crystal & space group & system & observed & method & remark & result \\
\hline
SnGeSb2 & I-42d & - & - & DFT-PBEsol & - & mean atomic volume 26 Å^3/atom \\
B₈CrMn & C2/m & - & - & DFT-PBEsol & doubtful: it includes the strain energy of another functional's geometry & E_f -0.3 eV/atom \\
NbSi₄Ti & Amm2 & - & - & DFT-PBEsol & - & E_f -0.6 eV/atom \\
α-tin & Fd3̄m & (110) slab, 11.7 Å layer with hydrogen surface passivation & - & DFT-PBE & - & distance between the slab's top and bottom atomic planes, not counting H 9.272 Å; minimum interatomic distance excluding H atoms 2.847 Å \\
F₆PtZn & R3̄ & point defect Sb(Zn), 1 in every 4 substituted & - & PBE+U & doubtful & net magnetic moment of the simulation cell (spin only) 1 μ_B; highest spin magnetic moment among all atomic sites 0.207 μ_B \\
AsFeSb & Pmn2₁ & (100) slab, 4.5 Å thin film & - & MACE-MPA-0 (machine-learned potential) & - & surface energy 1.0 J/m² \\
CdI2-type tin diselenide & - & 2D sheet, 4-layer & SnSe2 (P-3m1): electron affinity = 5.18 eV (n-type) & DFT (LDA) & - & electron affinity χ 5.6 eV \\
MoReS₄ & Pm & 2D sheet, 2-layer & - & PBE+D3(BJ) & - & mean nearest-neighbor separation 2.388 Å; vertical distance between the top and bottom atoms 9.322 Å; average interlayer spacing 6.033 Å \\
Ga₄Na & I4/mmm & neutral point defect v(Ga) (4-fold site), Ga-rich environment, 25 atoms per supercell & - & DFT-PBEsol & - & defect formation energy 1.0 eV \\
CuPt-type In₀.₅Ga₀.₅P & - & (112̄0) slab, 8.1 Å thin film & - & PBE0@PBE & - & ionization potential 6.0 eV \\
ordered TiTa₀.₅Nb₀.₅Ru₄Al₂ & I4/mmm & - & - & DFT-PBEsol & doubtful: it includes the strain energy of another functional's geometry & formation energy referenced to the P4/mmm phases of TiTaRu₄Al₂ and TiNbRu₄Al₂ 0.025 meV per atom \\
Ni & Fm-3m & Ag substituting for Ni, 1 in 27 & - & DFT-PBE & - & unit-cell parameter a 3.546 Å; avg. dopant–NN distance (12 neighbors) 2.560 Å; change in average atomic volume 2.341 % \\
HfPtSe₆Sn & - & 2D sheet & - & DFT-PBE & doubtful: the cell and its end members may not have kept one structure & E_mix (reference: SnPt₂Se₆ and SnHf₂Se₆ sheets of the same type) 20.11 meV per atom \\
Na6CdCl8 & Fm-3m & - & - & DFT-PBE & - & isotropic aggregate VP 3.869 km s⁻¹; transverse acoustic velocity vT in polycrystalline form 2.209 km s⁻¹; Debye temperature from elastic wave velocities 251.6 K \\
ordered In₀.₅Sc₀.₂₅Al₀.₂₅N & Pm & - & - & DFT-PBEsol & - & unit-cell parameter a 5.850 Å; cell parameter along the b axis 3.380 Å; unit-cell edge length c 5.923 Å; lattice angle β of the conventional cell 109.9 ° \\
GaSeTeTl & P3̄m1 & 2D sheet, 3-layer & - & r²SCAN+rVV10 & - & calculated band-gap energy 0.0 eV \\
Se₄SnZr & P2/m & 2D sheet, 1-layer slab & - & SevenNet-l3i5 (machine-learned potential) & doubtful: it includes the strain energy of another functional's geometry & E_f -0.8 eV/atom \\
PtSeTe & P3m1 & (112̄0) slab, 5.9 Å thin film & - & DFT-PBE & doubtful & average DOS within approximately ±0.2 eV of the Fermi level 0.409 states/eV per atom \\
C₆GeSi₅ & P3m1 & point defect N(C) (site 6 of 6), 1 in every 24 substituted & - & PBEsol0 & - & calculated largest spacing between adjacent energy levels near the Fermi level 1.944 eV; calculated energy gap between occupied and unoccupied states 0.000 eV \\
indium vanadate-V & - & (010) slab, 11.5 Å thin film & - & DFT-PBE & - & calculated Eg^dir 1.663 eV \\
LaRu2Si2 & I4/mmm & (101) surface, 11.7 Å film & - & DFT-PBE & - & surface energy 1.9 J/m² \\
ordered PdGe₀.₅Si₀.₅ & Pmn2₁ & (100) slab, 6.9 Å thin film & - & PET-OMAD-S (machine-learned potential) & - & surface energy 1.4 J/m² \\
ordered In₀.₅Ga₀.₅As₀.₅Sb₀.₅ & Pmm2 & (100) slab, 19.7 Å thin film & - & DFT (LDA) & doubtful: it includes the strain energy of another functional's geometry & surface energy 0.5 J/m² \\
C₃Hf₂N₃Ti₄ & C2 & neutral point defect v(C) (site 2 of 3), 36 atoms/cell & - & DFT-PBE & - & average DOS within approximately ±0.4 eV of the Fermi level 0.309 states/eV per atom \\